Computed values

H2 adsorbed on the Ir(211) surface precovered with 9.1 × 10^14 O atoms/cm², 1.09 nm² surface supercell / optB88-vdW//rev-vdW-DF2 (remark: the same calculation in rev-vdW-DF2 missed its lab check on clean surfaces; a pose with a barely broken bond is lower; an adsorbed state may be short-lived; the layer has a lower arrangement that the search missed; the search may have missed a lower arrangement of the layer) / adsorption energy (negative if bound): -0.12 eV
CH3* on C6H6-precovered Si-terminated t-MoSi2(112) (1.8 C6H6 per nm²), 1.65 nm² surface supercell / r²SCAN+rVV10//rev-vdW-DF2 (remark: the same calculation in rev-vdW-DF2 missed its lab check on clean surfaces; an adsorbed state may be short-lived) / adsorption energy (negative if bound): -2.48 eV
SiHCl3 adsorbed on the CH2CHCH2-precovered Si-terminated NiSi2(111) surface (5.2 CH2CHCH2/nm²), 1.15 nm² surface supercell / r²SCAN+rVV10//rev-vdW-DF2 (remark: the same calculation in rev-vdW-DF2 missed its lab check on clean surfaces; the surface itself rearranges; the layer has a lower arrangement that the search missed; the search may have missed a lower arrangement of the layer) / adsorption energy (negative if bound): -0.55 eV / change in adsorption energy from the clean surface (positive if weaker): -0.14 eV
CoCp(CO)2 adsorbed on Si(111), with one Cl on each top Si atom, 0.87 intact molecules per nm² / HSE06-D3//r²SCAN+rVV10 (remark: not checked against measurements) / adsorption energy (negative if bound): -0.45 eV
GaMe3 adsorbed on bare 4H-SiC(11-20), coverage 0.93 per nm², intact / r²SCAN+rVV10 (remark: this method missed its lab check; partly dissociated, with a bond stretched by over 18%; at best metastable, as a reacted form is lower in r2SCAN+rVV10) / adsorption energy (negative if bound): -2.62 eV
O2 on (211)-oriented rhodium with a preadsorbed MeCp density of 1.7 × 10¹⁴ cm⁻², 1.78 nm² surface supercell / r²SCAN+rVV10//rev-vdW-DF2 (remark: the same calculation in rev-vdW-DF2 missed its lab check on clean surfaces; the layer rearranges into a lower form than its reference; it may split as it lands; the slab's lower magnetic state isn't used) / adsorption energy (negative if bound): -2.32 eV
Al(N(CH3)2)3 adsorbed on Al/Ni-terminated NiAl(110) precovered with 2.4 Me-amd per nm², 1.64 nm² cell, Me-amd: N,N'-dimethylacetamidinate / r²SCAN+rVV10//rev-vdW-DF2 (remark: the same calculation in rev-vdW-DF2 missed its lab check on clean surfaces) / adsorption energy (negative if bound): -1.86 eV / change in adsorption energy from the clean surface (positive if weaker): 0.90 eV
CO adsorbed on Ge(100)-(2×1) with one SH and one H per dimer, all SH on the same side of the row, 0.78 intact molecules per nm² / rev-vdW-DF2//r²SCAN+rVV10 (remark: not checked against measurements) / adsorption energy (negative if bound): -0.12 eV
Al(C2H5)3 on Al-precovered (17.1 nm⁻²), Al-terminated Al3Ti(110), 1.4 nm² surface supercell / optB88-vdW//rev-vdW-DF2 (remark: the same calculation in rev-vdW-DF2 missed its lab check on clean surfaces) / adsorption energy (negative if bound): -1.06 eV
AlH3(N(CH3)3) adsorbed on Al/Ir-terminated IrAl(110) precovered with 3.9 Al per nm², 1.02 nm² surface supercell / r²SCAN+rVV10//rev-vdW-DF2 (remark: the same calculation in rev-vdW-DF2 missed its lab check on clean surfaces; the surface itself rearranges) / adsorption energy (negative if bound): -2.32 eV
MoCl5 adsorbed on amorphous Al2O3 with 7.2 F per nm², coverage 0.90 per nm², intact / RPBE-D3//r²SCAN+rVV10 (remark: not checked against measurements; one small patch, and a learned potential made the glass; the surface is metastable, as it has a lower form; at best metastable, as a reacted form is lower in r2SCAN+rVV10) / adsorption energy (negative if bound): -1.25 eV
CH3 adsorbed on Al/Co-terminated CoAl(110) precovered with 6.6 Al(CH3) per nm², 0.91 nm² cell / r²SCAN+rVV10//rev-vdW-DF2 (remark: the same calculation in rev-vdW-DF2 missed its lab check on clean surfaces; the layer rearranges into a higher form than its reference, and a lower one may exist; the slab's lower magnetic state isn't used) / adsorption energy (negative if bound): -1.36 eV / change in adsorption energy from the clean surface (positive if weaker): 0.96 eV
AlH(CH3)2 adsorbed on an Al/Sc-terminated Al3Sc(111) slab already carrying 2.5 Me-amd per nm², 2.03 nm² cell, Me-amd: N,N'-dimethylacetamidinate / optB88-vdW//rev-vdW-DF2 (remark: the same calculation in rev-vdW-DF2 missed its lab check on clean surfaces) / adsorption energy (negative if bound): -1.69 eV
N2O on the bare (0001) facet of hexagonal La2O3, 0.83 intact molecules per nm² / r²SCAN+rVV10 / adsorption energy (negative if bound): -0.34 eV
TMIn precursor adsorbed on a bare (100)-oriented TiC substrate, 0.82 intact molecules per nm² / vdW-DF2 (remark: the same calculation in r2SCAN+rVV10 missed its lab check; at best metastable, as a reacted form is lower in r2SCAN+rVV10) / adsorption energy (negative if bound): -0.81 eV
RuCp2 adsorbed on GaN(0001), with H on three in four of the top Ga atoms, 0.95 intact molecules per nm² / r²SCAN+rVV10 in VASP (remark: not checked against measurements; the slab has an unscreened polarization field; a bond of the surface opens) / adsorption energy (negative if bound): -0.93 eV
Si2H6* on Si-terminated IrSi(011) (b < a < c) at a preadsorbed Cl coverage of 8.9 nm⁻², 1.57 nm² surface supercell / RPBE//rev-vdW-DF2 (remark: the same calculation in rev-vdW-DF2 missed its lab check on clean surfaces) / adsorption energy (negative if bound): 0.17 eV
RuCp2 adsorbed on bare β-Si3N4(0001), 0.67 intact molecules per nm² / r²SCAN+rVV10 (remark: not checked against measurements; partly dissociated, with a bond stretched by over 18%; the surface is metastable, as it has a lower form) / adsorption energy (negative if bound): -3.33 eV
Ru(dmpd)2 adsorbed on Ru(0001) precovered with 5.0 O per nm², 1.59 nm² cell, dmpd: 2,4-dimethylpentadienyl / rev-vdW-DF2 (remark: this method missed its lab check on clean surfaces) / adsorption energy (negative if bound): -1.28 eV / change in adsorption energy from the clean surface (positive if weaker): 0.17 eV
Cl(ads) on CoSi2(111) (Si termination, CH3 precoverage 5.4 nm⁻²), 1.12 nm² surface supercell / RPBE//rev-vdW-DF2 (remark: the same calculation in rev-vdW-DF2 missed its lab check on clean surfaces; the surface itself rearranges; the layer rearranges into a lower form than its reference) / adsorption energy (negative if bound): -3.24 eV / change in adsorption energy from the clean surface (positive if weaker): -0.49 eV
CH2CNH/Pt(111) adsorption system / rev-vdW-DF2 (remark: this method missed its lab check) / adsorption energy (negative if bound): -2.02 eV / formation energy (against CH4(g), NH3(g) and H2(g)): 2.28 eV
AlI3 adsorbed on Al-terminated γ-TiAl(110) precovered with 3.7 CH3CH(CH3)O per nm², 1.37 nm² cell / optB88-vdW//rev-vdW-DF2 (remark: the same calculation in rev-vdW-DF2 missed its lab check on clean surfaces; the surface itself rearranges; the layer rearranges into a higher form than its reference, and a lower one may exist; it may split as it lands; the search may have missed a lower arrangement of the layer) / adsorption energy (negative if bound): -0.90 eV
AcOH/Cu(110) (clean surface), 0.93 intact molecules per nm² / rev-vdW-DF2 (remark: the same calculation in r2SCAN+rVV10 missed its lab check) / adsorption energy (negative if bound): -0.72 eV
MoO2(acac)2 adsorbed on Mo(110) precovered with 14.3 Al per nm², 1.75 nm² cell, acac: acetylacetonate / RPBE//rev-vdW-DF2 (remark: the same calculation in rev-vdW-DF2 missed its lab check on clean surfaces) / adsorption energy (negative if bound): -2.19 eV